Calculated properties

Compound & Symmetry & Case & Theory & Remark & Result \\
\hline
formation of HCO* and an adsorbed hydrogen atom from HCHO* on silicon-terminated C49-type TiSi2(021) (Miller indices for a < c < b) & - & - & rev-vdW-DF2 & not checked against measurements; the surface itself rearranges & reaction energy (each species adsorbed separately) 0.42 eV \\
amorphous InGaZnO4 (cooled at 270 K/ps) & - & In atom (bonded to 6 O; 3.53 Å from the defect) at interstitial H (charge -1; as H on metal; nearest metals Ga at 1.6 Å, Ga at 2.2 Å, In at 2.2 Å, Ga at 2.8 Å and Zn at 3.0 Å) & r2SCAN meta-GGA & such values missed their lab check, which had only other elements; a learned potential made the glass; usually not the lowest form at this charge & quadrupole coupling C_Q of ¹¹⁵In 229 MHz; field-gradient asymmetry η 0.67 \\
H-terminated Si(001)-(2×1) with one subsurface P atom directly below the reaction site & - & reaction H* + H* → H2(g) (recombinative desorption) at the two atoms of one dimer (Si-H and Si-H), periodic surface cell, 2.36 nm² & RPBE//r2SCAN+rVV10 & not checked against measurements & reaction energy (to the separated products) 0.92 eV; reaction energy (to the adsorbed products, before desorption) 0.96 eV; desorption energy of the gaseous product -0.04 eV \\
NiAl & Pm-3m & Br trapped at a vacancy of Al, Br next to 8 Ni and 6 Al & r2SCAN meta-GGA & - & vibrational energy ħω of Br in the fixed host (lowest of three modes) 12 meV; vibrational energy ħω of Br in the fixed host (middle of three modes) 12 meV; vibrational energy ħω of Br in the fixed host (highest of three modes) 12 meV \\
GaN (gallium(III) nitride) & - & gallium-site titanium, charge 0, spin 1/2, about Cs symmetry, nucleus: Ti with 4 N at 1.99 to 2.04 Å, part of the defect and with the most spin & HSE06 hybrid DFT & transition-metal guests' couplings missed their lab check; the orbital term is left out, and may be large & axial ⁴⁷Ti hyperfine coupling b (A∥ = a + 2b) 16.3 MHz \\
β-Si3N4(0001) with 6.0 NH2 and 6.0 NH per nm² & - & band of the antisymmetric C-H stretch of CH3 bonded to Si (2 modes per cell) at the reacting site after the step N-H* + SiMe2(NMe2)2 → N-SiMe(NMe2)2* + CH4, 1.5 nm² cell & r2SCAN+rVV10 & not checked against measurements; the product may have lower forms & infrared intensity (per cell, field normal to the surface) 7.5 km/mol \\
H interstitial near the Si(001) interface with Si4O5N2 & - & bonded to 2 Si (charge +1) or 1 Si (charge -1), 2.4 Å into Si from interface 1 & TASK & one site in one model; its depth differs with its charge; the same calculation in HSE06 missed its lab check & effective correlation energy U (charge 0) -0.39 eV \\
α-cristobalite SiO2(101) with single silanols (one OH per surface Si) at 4.9 per nm² & - & reaction O-SiH(NMe2)2* + H → O-Si(NMe2)2* + H2 (hydrogen abstraction by a radical; following O-H* + SiH(NMe2)3 → O-SiH(NMe2)2* + HNMe2; the grafted Si is bonded to one O of the surface), periodic surface cell, 1.63 nm² & HSE06-D3(BJ)//r2SCAN+rVV10 & not checked against measurements & activation barrier (from the adsorbed state) 0.02 eV; transition-state energy (relative to the separated reactants) 0.08 eV; reverse barrier (from the adsorbed products) 0.53 eV; overall barrier (largest rise from any state to a later one, desorption included) 0.08 eV \\
the gas-phase reaction SiCl3N(CH3)2 → CH3NCH2 + SiHCl3 & - & - & transition-state theory on ωB97M-V//PBE0-D3(BJ) with Lindemann falloff & this method missed its lab check on main-group rates & log10 of the rate constant in s⁻¹ (300 °C, in 100 Pa of N2) -16.2 \\
SbBr3 adsorbed on the clean Cu(111) surface & - & coverage 1.14 per nm², reacted: split into Sb (on Cu) and 3 × Br (on Cu), 3 Br-Sb bonds opened & r2SCAN+rVV10 & this method missed its lab check; other products may be lower & reactive adsorption energy from the gas (negative if exothermic) -4.43 eV \\
GaAs (gallium(III) arsenide) & - & gallium-site phosphorus, N_defect = 1E+20 cm-3, zero defect charge & PBEsol (partly with r2SCAN force constants) + T-matrix and Boltzmann transport & the same calculation in r2SCAN missed its lab check; from a small supercell, whose images affect the defect strongly; the force constants are rough & mean phonon-defect scattering rate (0.5 THz) 0.70 ns⁻¹; mean phonon-defect scattering rate (1 THz) 25 ns⁻¹; mean phonon-defect scattering rate (1.5 THz) 220 ns⁻¹; mean phonon-defect scattering rate (2 THz) 68 ns⁻¹; mean phonon-defect scattering rate (3 THz) 38 ns⁻¹; mean phonon-defect scattering rate (4 THz) 36 ns⁻¹ \\
Si(100)-(2×1) with H-Si-Si-H surface dimers (one H per dimer atom) & - & reaction Si2H6 → SiH2(SiH3)* + H* (opening one of the surface's Si-Si bonds), simulation cell cross-section 1.18 nm² & optB88-vdW//r2SCAN+rVV10 & not checked against measurements & reaction energy (from the separated reactants to the adsorbed products) -0.50 eV \\